Calculated properties

rev-vdW-DF2//r²SCAN+rVV10 run on α-cristobalite SiO2(101) surface with a single-silanol density of 4.9 nm⁻², reaction O-Si(nPr)Cl2* + H2O + H2O → O-Si(nPr)Cl(OH)* + HCl + H2O (co-reactant's ligand exchange; following O-H* + Si(nPr)Cl3 → O-Si(nPr)Cl2* + HCl; the grafted Si is bonded to one O of the surface), cell cross-section 1.63 nm² parallel to the surface (remark: r2SCAN+rVV10 missed its lab check on barriers; a higher saddle may lie on the way; a lower path may exist) finished: activation barrier (from the adsorbed state) = 0.94 eV, transition-state energy (relative to the separated reactants) = -0.19 eV, reverse barrier (from the adsorbed products) = 0.80 eV, overall barrier (largest rise from any state to a later one, desorption included) = 0.94 eV
r²SCAN+rVV10 run on Ru(0001) (clean surface), surface Ru atom (bonded to H and 9 Ru; level with the adsorbate-free surface's top heavy atom) beside the adsorbed product of the step SiMe3* → SiMe2* + Me* (earlier: SiMe3(NMe2) dissociates at its bond to NMe2), at a coverage of 0.99/nm² (remark: the product may have lower forms) finished: bond length Ru-H = 2.07 Å, shortest bond length Ru-Ru = 2.54 Å, longest bond length Ru-Ru = 2.75 Å
LAK + Landauer transport run on Σ3 (112)[1-10] symmetric tilt grain boundary in rock-salt TiN (remark: the same calculation in r2SCAN missed its lab check on pure metals' clean boundaries) finished: specific resistance = 1.28 fΩ m², mean electron reflection probability = 62.1 %, Landauer conductance per area = 0.4870 ×10¹⁵ S/m²
r2SCAN run on gallium nitride (P63mc), wurtzite, equibiaxial tensile strain in the (10-10) plane, out-of-plane stress relaxed finished: strain energy (at 0.8% biaxial strain) = 1.7 meV/atom, strain energy (at 2% biaxial strain) = 10.9 meV/atom, strain energy (at 4% biaxial strain) = 42.9 meV/atom, strain energy (at 6% biaxial strain) = 93.4 meV/atom, strain energy (at 8% biaxial strain) = 160.1 meV/atom, strain energy (at 10% biaxial strain) = 239.9 meV/atom